Calculated properties

Calculations on the (0001) surface plane of TaGe₂ (space group P6₂22, no. 180) (TaGe₂-terminated, with TaGe₂ beneath) with r2SCAN meta-GGA yield a specific surface energy of 1.86 J/m2. Calculations on the (011) surface plane of CuInTiS₄ (space group Imma, no. 74) (terminated by half a plane of In, with Cu beneath) with r2SCAN meta-GGA yield a specific surface energy of 0.54 J/m2. With r²SCAN+rVV10, we obtain for the (111) surface plane of SbSe₂ (space group C2/m, no. 12) (Se-terminated, with Se and Sb beneath) a specific surface energy of 0.34 J/m2. Calculations on the (10-12) surface of ErAl2Ge2 (space group P-3m1) (ending in Ge over Al) with r2SCAN meta-GGA yield a specific surface energy of 0.72 J/m2. Calculations on the (100) surface plane of La₂MgZnS₅ (space group Cmc2₁, no. 36) (La₂MgZnS₅-terminated, with La₂MgZnS₅ beneath) with r2SCAN meta-GGA yield a specific surface energy of 1.07 J/m2. With r2SCAN meta-GGA, we obtain for the (001) surface of Fe5C2 (space group C2/c) (ending in FeC over Fe) a specific surface energy of 2.35 J/m2. With r²SCAN+rVV10, we obtain for the (001) surface plane of ZrSe₃ (space group P2₁/m, no. 11) (terminated by 2 Se, with Zr beneath) a specific surface energy of 0.17 J/m2. Calculations on the (01-1) surface plane of CuPtF₆ (space group P-1, no. 2) (terminated by half a plane of F, with half a plane of F and 2 F beneath) with r2SCAN meta-GGA yield a specific surface energy of 0.35 J/m2. Calculations on the (001) surface plane of SmCoSi₂ (space group Cmcm, no. 63) (SmCoSi₂-terminated, with SmCoSi₂ beneath) with r2SCAN meta-GGA yield a specific surface energy of 1.55 J/m2. With r2SCAN meta-GGA, we obtain for the (11-20) surface plane of ScAlCO (space group P6₃mc, no. 186) (ScAlCO-terminated, with ScAlCO beneath) a specific surface energy of 2.17 J/m2. With r²SCAN+rVV10, we obtain for the (001) surface plane of Ba₃Sb₄O (space group P2₁/c, no. 14) (Ba-terminated, with Ba and Sb beneath) a specific surface energy of 0.51 J/m2. With r2SCAN meta-GGA, we obtain for the (001) surface plane of B₂AsP (space group I-42d, no. 122) (terminated by half a plane of B, with AsP beneath) a specific surface energy of 2.02 J/m2. With r²SCAN+rVV10, we obtain for the (10-1) surface of C14H9CuNO5 (space group P21) (ending in CuO2H2 over C2H) a specific surface energy of 0.36 J/m2. With r²SCAN+U, we obtain for the (10-10) surface plane of 6H-perovskite Ba₃CoSb₂O₉ (terminated by half a plane of Ba₂Co₂, with O beneath) a specific surface energy of 0.89 J/m2. With r2SCAN meta-GGA, we obtain for the (1-10) surface plane of Bi₆RuO₁₂ (space group P-1, no. 2) (Bi-terminated, with O beneath) a specific surface energy of 0.29 J/m2. Calculations on the (100) surface of Cr3Ga (space group Pm-3n) (ending in half a plane of Cr over Cr2Ga) with r2SCAN meta-GGA yield a specific surface energy of 1.71 J/m2. With r²SCAN+rVV10, we obtain for the (010) surface plane of ScAlTe₃ (space group Ama2, no. 40) (Te-terminated, with Te and Al beneath) a specific surface energy of 0.08 J/m2. Calculations on the (010) surface of FeCo6Al5 (space group Cmmm) (ending in Co2Al2 over FeCo2Al) with r2SCAN meta-GGA yield a specific surface energy of 2.12 J/m2. With r2SCAN meta-GGA, we obtain for the (010) surface plane of marcasite FeS₂ (space group Pnnm, no. 58) (S-terminated, with Fe beneath) a specific surface energy of 1.39 J/m2. Calculations on the (110) surface plane of α-SrGeO₃ (terminated by half a plane of SrO₂, with O beneath) with r2SCAN meta-GGA yield a specific surface energy of 0.77 J/m2. Calculations on the (102) surface plane of AgTaF₆ (space group P4₂/mcm, no. 132) (F-terminated, with F and F beneath) with r2SCAN meta-GGA yield a specific surface energy of 0.16 J/m2. With r²SCAN+rVV10, we obtain for the (10-1) surface plane of C₈H₁₂Li₂N₂O₁₃ (space group P2₁/m, no. 11) (LiO₂-terminated, with H₆O₂ beneath) a specific surface energy of 0.17 J/m2. Calculations on the (130) surface plane of ordered TiGe₀.₅Si₁.₅ (space group C222₁, no. 20) (Ti₂GeSi₃-terminated, with Ti₂GeSi₃ beneath) with r2SCAN meta-GGA yield a specific surface energy of 1.74 J/m2. With r2SCAN meta-GGA, we obtain for the (10-10) surface of Dy3CoAlS7 (space group P63) (ending in half a plane of Co over S, S, S, Dy, Dy, S, AlS, Dy, S, S, S, S, Dy, AlS, S, Dy, Dy, S, S, S and 2 Co) a specific surface energy of 0.65 J/m2. With r2SCAN meta-GGA, we obtain for the (113) surface plane of Mg₉InBi₂ (space group P4/mmm, no. 123) (Mg₉InBi₂-terminated, with Mg₉InBi₂ beneath) a specific surface energy of 0.51 J/m2. Calculations on the (110) surface plane of YPdGa₂ (space group Cmcm, no. 63) (terminated by 2 Ga, with Pd beneath) with r2SCAN meta-GGA yield a specific surface energy of 1.53 J/m2. Calculations on the (010) surface plane of Y₃Si₂O₈Cl (space group Pnma, no. 62) (O-terminated, with YO beneath) with r2SCAN meta-GGA yield a specific surface energy of 1.05 J/m2. With r²SCAN+rVV10, we obtain for the (100) surface plane of K₃BS₃ (space group P2₁/c, no. 14) (K-terminated, with S beneath) a specific surface energy of 0.29 J/m2. With r²SCAN+rVV10, we obtain for the (010) surface of Ag2HgGeSe2S2 (space group Fmm2) (ending in half a plane of Ag over Se) a specific surface energy of 0.48 J/m2. With r2SCAN meta-GGA, we obtain for the (021) surface of EuPdIn2 (space group Cmcm) (ending in Eu over In) a specific surface energy of 0.89 J/m2. With r2SCAN meta-GGA, we obtain for the (110) surface of TaGa2 (space group Cmcm) (ending in Ga over Ga and Ta) a specific surface energy of 1.99 J/m2. With r²SCAN+rVV10, we obtain for the (10-1) surface plane of YAgSn₂Se₄ (space group P2/m, no. 10) (terminated by half a plane of AgSnSe₂, with YSnSe₂ beneath) a specific surface energy of 0.39 J/m2.